{"formula": "CdMg3CsAs3", "sg": "Pmm2", "case": "neutral antisite Mg on the Cd sublattice (Mg_Cd), 32-atom cell, from the pure elements", "xc": "MS-B86bl", "remark": "doubtful: it includes the strain energy of another functional's geometry", "defect formation energy [eV]": -0.81}
{"formula": "AuPd2Cr", "sg": "P4/mmm", "case": "neutral antisite Au on the Pd sublattice (Au_Pd), 32-atom cell", "xc": "DFT (PBEsol)", "mean density of states in a window of roughly ±0.4 eV centred on E_F [states/eV per atom]": 0.859, "electron spin polarization in an energy window around E_F [%]": 78.05, "total spin moment m_s of the cell [μB]": 27.04, "highest spin moment of any atom [μB]": 3.215}
{"formula": "Cu4MnTe4", "sg": "I-42m", "case": "Re substituting for Mn, 1 in 4", "xc": "sX-LDA", "total spin moment m_s of the cell [μB]": 12.79, "highest spin moment of any atom [μB]": 4.603}
{"formula": "Ir3Mn (11-20)", "sg": "P-6m2", "case": "6.7 Å film", "xc": "DFT-LDA", "remark": "doubtful", "calculated E_g [eV]": 0.00}
{"formula": "Zr3CuAl3Si2", "sg": "P-62m", "case": "(10-10) surface, 5.8 Å film", "xc": "DFT (PBEsol)", "E_surf [J/m^2]": 1.93}
{"formula": "PdRuGeSi (100)", "sg": "Pmn21", "case": "9.4 Å film", "xc": "DFT (PBEsol)", "E_surf [J/m^2]": 1.86}
{"formula": "InBi", "sg": "I4/m", "case": "neutral Bi vacancy, 24-atom cell, In-rich", "xc": "hybrid DFT (HSE06)", "remark": "doubtful: it includes the strain energy of another functional's geometry", "defect formation energy [eV]": 0.62}
{"formula": "Pt2LaGe (100)", "sg": "Pnma", "case": "11.4 Å film", "xc": "HISS", "calculated E_g [eV]": 0.00}
{"formula": "WMo2S5Te", "case": "sheet", "xc": "hybrid DFT (HSE06)", "unit cell dimension a [Å]": 3.211, "unit-cell parameter b [Å]": 16.61, "separation of the outermost nuclei along the surface normal [Å]": 3.524}
{"formula": "HfZrO", "sg": "P2/m", "xc": "hybrid DFT (HSE06)", "bulk modulus B [GPa]": 177}
{"formula": "Cd3STe2 (11-20)", "sg": "P3m1", "case": "6.6 Å film", "xc": "hybrid DFT (HSE06)", "calculated E_g [eV]": 2.31}
{"formula": "AlGa3PSb3", "sg": "Amm2", "case": "substitutional Ge impurity at the Sb site (Ge_Sb) (next to 4 Ga), 1 in 12", "xc": "BLYP+D3", "remark": "doubtful: it includes the strain energy of another functional's geometry", "substitution energy E_sub [eV]": 0.35}
{"formula": "Ag2KRbTe2 (11-20)", "sg": "P-3m1", "case": "7.1 Å film", "xc": "DFT (PBEsol)", "ionization potential (IP) [eV]": 4.46}
{"formula": "Ti5C4O", "sg": "Immm", "case": "(001) surface, 22.8 Å film", "xc": "DFT-LDA", "mean density of states in a window of roughly ±0.2 eV centred on E_F [states/eV per atom]": 0.275}
{"formula": "Al2Pt2CoCrTi2", "sg": "P-4m2", "case": "neutral antisite Al on the Cr sublattice (Al_Cr), 32-atom cell", "xc": "DFT (PBEsol)", "average outward breathing displacement of the defect's nearest neighbours [Å]": 0.082, "largest atomic shift in the host crystal [Å]": 0.085}
{"formula": "EuLi2GeS4", "sg": "I-42m", "xc": "DFT (PBEsol)", "highest spin moment of any atom [μB]": 6.825}
{"formula": "cubic antiperovskite SnCa3O", "case": "substitutional La impurity at the Ca site (La_Ca), 1 in 21", "xc": "hybrid DFT (HSE06)", "calculated HOMO-LUMO energy gap ΔE_HL [eV]": 0.000}
{"formula": "Pb2Sc6S", "sg": "P-3m1", "xc": "LDA (VWN)", "mean density of states in a window of roughly ±0.4 eV centred on E_F [states/eV per atom]": 1.208}
{"formula": "CdVI4", "case": "neutral vacant Cd site (Va_Cd) in a sheet, 36-atom cell", "xc": "HSEsol", "EA [eV]": 5.38}
{"formula": "BaSeS", "sg": "Cmcm", "case": "freestanding sheet, 3 layers", "xc": "rev-vdW-DF2", "cleavage energy [J/m^2]": 0.42}
{"formula": "PdRh2Y5", "sg": "Fmmm", "case": "neutral interstitial N (N_i), 32-atom cell", "xc": "r2SCAN+SOC", "mean density of states in a window of roughly ±0.4 eV centred on E_F [states/eV per atom]": 0.722}
{"formula": "Sn4RhLa2", "sg": "Amm2", "xc": "DFT (r2SCAN)", "unit cell dimension a [Å]": 4.582, "unit-cell parameter b [Å]": 4.626, "cell parameter along the c axis [Å]": 17.88, "density [g cm⁻³]": 7.499, "average nearest-neighbor distance ⟨d_NN⟩ [Å]": 2.875, "minimum interatomic distance [Å]": 2.576}
{"formula": "Ni2LaO4", "sg": "C2/c", "case": "substitutional Sr impurity at the La site (Sr_La), 1 in 4", "xc": "DFT (PBEsol)", "remark": "doubtful: it relaxed to a cell whose proportions differ from the given one's by over 8%", "substitution energy E_sub [eV]": 2.40}
{"formula": "chalcopyrite MgSiP2", "sg": "I-42d", "case": "Ru substituting for Mg, 1 in 10", "xc": "hybrid DFT (HSE06)", "calculated largest spacing between adjacent energy levels near the Fermi level [eV]": 1.337, "calculated HOMO-LUMO energy gap ΔE_HL [eV]": 1.337, "total spin moment m_s of the cell [μB]": 2, "highest spin moment of any atom [μB]": 1.196, "measured": "undoped MgSiP2 (chalcopyrite, I-42d): band gap = 2.03 eV"}
{"formula": "NbZr4C4", "sg": "I4/m", "case": "substitutional Hf impurity at the Zr site (Hf_Zr), 1 in 16", "xc": "DFT (r2SCAN)", "unit cell dimension a [Å]": 7.328, "cell parameter along the c axis [Å]": 4.716, "doped-site bond distance d_avg, averaged over the 5 nearest neighbours [Å]": 2.314, "volumetric strain based on volume per atom [%]": -0.241}
{"formula": "Mo3RbSe3 (0001)", "sg": "P63/m", "case": "8.9 Å film", "xc": "DFT (PBEsol)", "EA [eV]": 4.18}
{"formula": "SnPtCa", "sg": "P-62m", "xc": "DFT (PBEsol)", "bulk modulus B [GPa]": 91}
{"formula": "Mg2La8Ag4ZnCu", "sg": "P2/m", "xc": "SG4", "remark": "doubtful: it includes the strain energy of another functional's geometry", "E_form [eV atom⁻¹]": -0.15}
{"formula": "Al9Fe2Ba", "sg": "P6/mmm", "xc": "DFT (PBEsol)", "mean density of states in a window of roughly ±0.4 eV centred on E_F [states/eV per atom]": 0.589}
{"formula": "AlGa5As6", "sg": "P31m", "case": "neutral vacant As site (Va_As) (site 1 of 3), 36-atom cell, from the pure elements", "xc": "r2SCAN+rVV10", "remark": "doubtful: it includes the strain energy of another functional's geometry", "defect formation energy [eV]": 3.89}
{"formula": "ZnNiAs", "sg": "F-43m", "case": "substitutional Pd impurity at the Ni site (Pd_Ni), 1 in 8", "xc": "SCAN", "remark": "doubtful: it includes the strain energy of another functional's geometry", "substitution energy E_sub [eV]": -0.10}
{"formula": "Ga2AsSb (100)", "sg": "Pmn21", "case": "10.4 Å film", "xc": "hybrid DFT (HSE06)", "calculated minimum vertical band gap [eV]": 1.217, "measured": "bulk GaAs0.5Sb0.5 (alloy, F-43m): band gap = 0.81 eV"}